When the [Cu(NH3)4]⁺ cation in water (tetrahedral, singlet) is calculated with ωB97M-V/SMD//B3LYP-D4 with no outer waters, the Wiberg bond order from Cu to ammonia is 0.14.